Computed values

Ta3Nb [Immm, orthorhombic], external pressure of 8 GPa by MS0 → D(E) averaged from about 0.2 eV below to about 0.2 eV above EF 1.280 states/eV per atom, average Fermi velocity 4.828 10⁵ m/s
MoTi2Hf [Immm, orthorhombic], in the HfTi2Cr lattice by HSE06 → D(E) averaged from about 0.2 eV below to about 0.2 eV above EF 0.708 states/eV per atom, average Fermi velocity 4.018 10⁵ m/s
LaNiCu2 [R-3m], on the lattice of SrNiCu2 by r²SCAN → D(E) averaged from about 0.2 eV below to about 0.2 eV above EF 0.868 states/eV per atom, average Fermi velocity 2.680 10⁵ m/s, Drude plasma energy ħω_p averaged over directions 3.605 eV, in-plane Drude plasma frequency 3.981 eV, c-axis Drude plasma frequency 2.702 eV, orientationally averaged ρλ figure of merit 12.85 10⁻¹⁶ Ω m²
Ir4MnEr [F-43m, cubic] by LDA+U+SOC (remark: not the ground state) → D(E) averaged from about 0.2 eV below to about 0.2 eV above EF 0.982 states/eV per atom, largest on-site spin moment 3.893 μ_B, maximum magnitude of the site-projected orbital moment 4.952 μ_B
NbHf2N2 [R3m, rhombohedral] by TPSS → D(E) averaged from about 0.2 eV below to about 0.2 eV above EF 0.424 states/eV per atom
InSnSb [P3m1], -1.5% uniaxial strain along [0001] by LDA → D(E) averaged from about 0.2 eV below to about 0.2 eV above EF 0.410 states/eV per atom, elastic strain energy 0.652 meV/atom, uniaxial stress (tension positive) -0.604 GPa
CuNiSr2Sb2 [P-6m2, hexagonal] by LDA → D(E) averaged from about 0.2 eV below to about 0.2 eV above EF 0.615 states/eV per atom
TiCoAl [I4mm], -0.5% uniaxial strain along [001] by r²SCAN → D(E) averaged from about 0.2 eV below to about 0.2 eV above EF 0.927 states/eV per atom, average Fermi velocity 2.200 10⁵ m/s, Drude plasma energy ħω_p averaged over directions 3.377 eV, in-plane Drude plasma frequency 3.281 eV, c-axis Drude plasma frequency 3.561 eV, orientationally averaged ρλ figure of merit 12.93 10⁻¹⁶ Ω m²
MoTa3O6 [R3, rhombohedral], in the V3MoO6 lattice by r²SCAN → D(E) averaged from about 0.2 eV below to about 0.2 eV above EF 0.512 states/eV per atom
Pd5Ti3 [P4/mmm, tetragonal], +3% (001) biaxial strain, out-of-plane dimension fixed by r²SCAN → D(E) averaged from about 0.2 eV below to about 0.2 eV above EF 0.626 states/eV per atom, elastic strain energy 31.06 meV/atom, average in-plane normal stress (+ tensile, − compressive) 10.02 GPa
SrAuZn2Sn [I4mm] by r2SCAN+SOC → D(E) averaged from about 0.2 eV below to about 0.2 eV above EF 0.336 states/eV per atom
Ga2At3 [I41/amd, tetragonal] by MVS (remark: doubtful: the k-mesh, or the interpolation on it, may be too coarse) → D(E) averaged from about 0.2 eV below to about 0.2 eV above EF 0.122 states/eV per atom
Nb4VN5 [P-6m2, hexagonal] by r²SCAN → D(E) averaged from about 0.2 eV below to about 0.2 eV above EF 0.103 states/eV per atom
HgCs2F5 [P4/mmm, tetragonal] by LDA → D(E) averaged from about 0.2 eV below to about 0.2 eV above EF 0.692 states/eV per atom
CuAuV2 [P4mm, tetragonal] by rev-vdW-DF2 → D(E) averaged from about 0.2 eV below to about 0.2 eV above EF 1.208 states/eV per atom, average Fermi velocity 2.303 10⁵ m/s
Mo2TaZrGe2 [P4mm, tetragonal] by WC → D(E) averaged from about 0.2 eV below to about 0.2 eV above EF 0.701 states/eV per atom